Computed values

Crystal & System & Functional & Remark & Result \\
\hline
a-In–Ga–Zn–O with cation ratio In:Ga:Zn = 2:3:1 & nearest metal to an H on metal at interstitial H (charge -1) & HSE06 ΔSCF on r2SCAN geometries & not checked against measurements; a learned potential made the glass; most sites include a lasting rearrangement of the glass; most sites probably have a lower form & scatter (1σ) of the core-level Ga 2p binding-energy shift (over 4 sites where that is Ga) 0.14 eV \\
clean W(110) & reaction Ru(acac)2(CO)2 → C12H13O6Ru* + H* (by C-H scission; Ru(acac)2(CO)2 = bis(acetylacetonato)dicarbonylruthenium), 1.48 nm² cell & optB88-vdW//r2SCAN+rVV10 & r2SCAN+rVV10 missed its lab check on barriers; a lower path may exist; crowded by its periodic images; the adsorbed molecule has a nearly broken bond & activation barrier (from the adsorbed state) 1.35 eV \\
loss of one H atom from adsorbed CH$_{2}$C to the Ru(10$\bar{1}$1) surface, leaving CHC* and H* & - & rev-vdW-DF2 & - & C-H distance in the transition state (breaking bond) 1.52 Å; magnitude of the transition state's imaginary frequency (rigid slab) 842 cm-1; net Bader charge on the adsorbate in the transition state -0.71 e; zero-point correction to the forward barrier -0.15 eV \\
an adlayer of CH3CH(CH2)CH3 on Al-terminated γ-TiAl(110) & 1.37 nm² cell & r2SCAN+rVV10//rev-vdW-DF2 & not checked against measurements; the surface itself rearranges; the slab's lower magnetic state isn't used & mean formation energy per adsorbate (1.5 per nm², against CH4(g) and H2(g)) 2.59 eV; mean formation energy per adsorbate (2.2 per nm², against CH4(g) and H2(g)) 2.59 eV; mean formation energy per adsorbate (2.9 per nm², against CH4(g) and H2(g)) 2.60 eV; mean formation energy per adsorbate (3.7 per nm², against CH4(g) and H2(g)) 2.58 eV; mean formation energy per adsorbate (4.4 per nm², against CH4(g) and H2(g)) 2.62 eV; mean formation energy per adsorbate (5.1 per nm², against CH4(g) and H2(g)) 2.78 eV \\